Calculated properties

TaN (P-6m2), Co on N's site, rich limits set by the pure elements or spontaneous vacancies, ignoring other compounds / optB86b-vdW on r2SCAN geometries (remark: not checked against measurements) / solution energy (Ta-rich, Co from bulk Co) 5.24 eV / solution energy (N-rich, Co from bulk Co) 7.91 eV
bare Mo(110), reaction SiMe3(NHSiMe3) → SiMe3* + NHSiMe3* (SiMe3(NHSiMe3) = hexamethyldisilazane), 1.12 nm² cell, gas at 10 Pa / transition-state theory on rev-vdW-DF2//r2SCAN+rVV10 (remark: this method missed its lab check on sticking probabilities; crowded by its periodic images; from a constrained structure, not a true saddle; the product can fall back, so it assumes a further step that takes 1 s; with estimated vibrations) / log10 of the net rate per site in s⁻¹, ignoring competing reactions (150 °C) 4.3 / log10 of the net rate per site in s⁻¹, ignoring competing reactions (250 °C) 4.2 / log10 of the net rate per site in s⁻¹, ignoring competing reactions (350 °C) 2.6 / log10 of the net rate per site in s⁻¹, ignoring competing reactions (450 °C) 0.2
Ir(EtCp)(cod) adsorbed on Ir(111) precovered with 5.0 O per nm², 1.61 nm² cell, cod: 1,5-cyclooctadiene / rev-vdW-DF2 / net Bader charge on the adsorbate 0.49 e / work function change on adsorption -1.67 eV / highest harmonic wavenumber of the adsorbate 3153 cm-1
the reaction SiH2Cl2* → SiH2Cl* + Cl* on Cu(111) / rev-vdW-DF2 (remark: this method missed its lab check) / activation barrier from the adsorbed reactant 0.42 eV / energy of the transition state relative to the gas-phase reactant -0.02 eV
amorphous InGaZnO4 quenched at 270 K/ps, In atom (bonded to 5 O; to 6 O without the defect; 3.61 Å from the defect) at an O vacancy holding two H (charge 0; as two H on metals; the missing O was bonded to 2 In and 2 Zn; nearest metals Zn at 1.8 Å, Zn at 2.0 Å, In at 2.2 Å, Ga at 3.4 Å and Ga at 3.5 Å) / HSE06 on r2SCAN geometries (remark: such values missed their lab check, which had only other elements; a learned potential made the glass; includes a lasting rearrangement of the glass) / quadrupole coupling C_Q of ¹¹⁵In -320 MHz
near-interfacial V_O in an amorphous Al2O3/InGaZn4O7 bilayer, both layers amorphous, interface 1, depth 2.2 Å into a-InGaZn4O7, 4 zinc neighbors / HISS (remark: one site in one model; shallow levels aren't counted; a lower structure may be missing) / stable charge with the Fermi level at the VBM of amorphous InGaZn4O7 2 e / stable charge with the Fermi level at the CBM of amorphous InGaZn4O7 0.00 e
H-terminated Ge(001)-(2×1) except at the reaction site, reaction GeH4(g) → GeH3* + H* (dissociative adsorption) at the two atoms of one dimer (bare Ge and bare Ge), 2.56 nm² surface cell / HSE06-D3(BJ)//r2SCAN+rVV10 with a ωB97M-V cluster correction (remark: not checked against measurements) / adsorption energy before reaction (negative if bound) -0.44 eV / reaction energy (from the separated reactants to the product) -1.93 eV
gaseous Zn(OSiMe3), name: (trimethylsiloxo)zinc / ωB97M-V//ωB97X-D3(BJ) (remark: not checked against measurements) / vertical ionization energy 8.58 eV / adiabatic ionization energy (the cation is rearranged) 6.01 eV / vertical electron affinity 1.69 eV / adiabatic electron affinity 1.97 eV / anion vertical detachment energy 2.37 eV
amorphous Al2O3 with 7.2 OH/nm², bis(ethylcyclopentadienyl)ruthenium adsorbed on a full inhibitor layer of aniline (bound by aniline + OH* → C6H6N* + H2O; 4.5 per nm²), 1.11 nm² supercell / transition-state theory on HSE06-D3(BJ)//r2SCAN+rVV10 (remark: not checked against measurements; one patch of a glass that a learned potential made; the slab has a lower form; with estimated vibrations) / Arrhenius activation energy of molecular desorption (250 °C) 0.62 eV / log10 of the rate constant of molecular desorption in s⁻¹ (150 °C) 10.9 / log10 of the rate constant of molecular desorption in s⁻¹ (250 °C) 12.3
(0001) slab in vacuum with 4 cation layers cleaved from bulk wurtzite ZnO (space group P6_3mc), 2×2 slab, F⁻ on the positive side and H⁺ on the negative side, each at a coverage of 2 per 36 Å² / LDA on r2SCAN+rVV10 geometries (remark: not checked against measurements; rough, as the bare film leaves this phase) / energy change from the bare film (per pair of charges put on the faces, taking up HF, negative if favorable) -1.700 eV
amorphous SiO2 with 4.1 OH/nm², band of the antisymmetric Si-O stretch of OH bonded to Si (mixed with the bend of OH bonded to Si; motion of the slab's own bonds; one mode per cell) at the reacting site after the step O-H* + SiMe3Cl → O-SiMe3* + HCl, cell area 1.5 nm² / GGA-PBEsol (remark: not checked against measurements; one small patch, and a learned potential made the glass; the product may have lower forms) / infrared intensity (per cell, field normal to the surface) 6.6 km/mol
gaseous hexafluoroacetylacetone (enol) (Hhfac), C atom (bonded to 3 F and C; C-F 1.34 Å, C-C 1.52 Å), isolated molecule / RPBE ΔSCF on r2SCAN+rVV10 geometries / core-level C 1s binding energy (from the vacuum level, calibrated to one measured line) 298.69 eV / core-level C 1s binding-energy shift (relative to C bonded to 4 H in gaseous CH4) 7.85 eV